Simulation summary

A Ga atom (bonded to 5 O; 2.63 Å from the defect) at interstitial H (charge +1; as a hydroxyl; nearest metals Zn at 2.4 Å, Zn at 2.5 Å, In at 2.6 Å, Ga at 2.6 Å and In at 2.7 Å) in non-crystalline In–Ga–Zn oxide with [In]:[Ga]:[Zn] = 1:3:2 was studied in r2SCAN meta-GGA (remark: not checked against measurements; a learned potential made the glass; without the cell's charged background, about 0.2 eV higher per unit of positive charge; with the core hole its sign may differ), where its initial-state Ga 1s core-level shift (CLS) from the mean Ga binding energy in the defect-free film equals -0.57 eV and its ΔE_B(Ga 1s, initial state) with respect to the same site in the defect-free cell equals 0.02 eV.